{"formula": "Y3Ni2Zn(101) slab", "sg": "P4/mmm", "case": "film thickness 9.7 Å", "xc": "r2SCAN", "mean density of states in a window of roughly ±0.2 eV centred on E_F [states/eV per atom]": 0.681}
{"formula": "Y3Rh2Sn", "case": "(101) film, around 10 Å in thickness, indices relative to the ordered structure's axes", "xc": "BLYP", "mean density of states in a window of roughly ±0.2 eV centred on E_F [states/eV per atom]": 0.619}
{"formula": "Ti", "sg": "P6/mmm", "case": "(10-11) surface, 15.9 Å film", "xc": "r2SCAN", "mean density of states in a window of roughly ±0.2 eV centred on E_F [states/eV per atom]": 1.138}
{"formula": "La2PdAs(001) slab", "sg": "Cmcm", "case": "film thickness 6.5 Å", "xc": "HSE06", "mean density of states in a window of roughly ±0.2 eV centred on E_F [states/eV per atom]": 0.610}
{"formula": "Ag3Sn", "sg": "P6_3/mmc", "xc": "r2SCAN", "mean density of states in a window of roughly ±0.2 eV centred on E_F [states/eV per atom]": 0.263}
{"formula": "TaW3Mo8(001) slab", "sg": "Immm", "case": "film thickness 14.2 Å", "xc": "MS-B86bl", "mean density of states in a window of roughly ±0.2 eV centred on E_F [states/eV per atom]": 0.722}
{"formula": "YFe4Ge2", "case": "(100) film, ca. 7 Å thick", "xc": "HSE06", "mean density of states in a window of roughly ±0.2 eV centred on E_F [states/eV per atom]": 0.456, "spin polarization near the Fermi level [%]": 4.38, "largest on-site spin moment [Bohr magnetons]": 3.025}
{"formula": "NiAu5", "sg": "C2/m", "case": "(100) surface, 8.7 Å film", "xc": "PBEsol", "mean density of states in a window of roughly ±0.2 eV centred on E_F [states/eV per atom]": 0.591}
{"formula": "LaPdZn2Si", "sg": "Imm2", "case": "(010) surface, 8.6 Å film", "xc": "PBEsol", "remark": "doubtful", "mean density of states in a window of roughly ±0.2 eV centred on E_F [states/eV per atom]": 0.523}
{"formula": "BaMg2Ge2", "case": "(100) film, ca. 9 Å thick", "xc": "PBEsol", "mean density of states in a window of roughly ±0.2 eV centred on E_F [states/eV per atom]": 0.311}
{"formula": "MnIr5(010) slab", "sg": "Cmmm", "case": "film thickness 22.7 Å", "xc": "LDA", "mean density of states in a window of roughly ±0.2 eV centred on E_F [states/eV per atom]": 0.967, "spin polarization near the Fermi level [%]": 18.56, "largest on-site spin moment [Bohr magnetons]": 1.984}
{"formula": "Lu2Au2In", "sg": "P4/mbm", "case": "(100) surface, 3.9 Å film", "xc": "r²SCAN+SOC", "remark": "doubtful", "mean density of states in a window of roughly ±0.2 eV centred on E_F [states/eV per atom]": 0.677}
{"formula": "HfIr2Zn(110) slab", "sg": "Fm-3m", "case": "film thickness 6.6 Å", "xc": "PBEsol", "remark": "doubtful", "mean density of states in a window of roughly ±0.2 eV centred on E_F [states/eV per atom]": 0.553}
{"formula": "La3CoGa3Ge2", "sg": "P-62m", "xc": "HSE06", "mean density of states in a window of roughly ±0.2 eV centred on E_F [states/eV per atom]": 0.303, "spin polarization near the Fermi level [%]": 35.28, "largest on-site spin moment [Bohr magnetons]": 1.541}
{"formula": "WAlO4(100) slab", "sg": "Cmmm", "case": "film thickness 12.7 Å", "xc": "r2SCAN", "mean density of states in a window of roughly ±0.2 eV centred on E_F [states/eV per atom]": 0.113}
{"formula": "La2Rh", "case": "(11-20) film, about 8 Å thick, with Ce for the outermost La", "xc": "optPBE-vdW", "mean density of states in a window of roughly ±0.2 eV centred on E_F [states/eV per atom]": 2.808, "spin polarization near the Fermi level [%]": 56.78, "largest on-site spin moment [Bohr magnetons]": 0.954}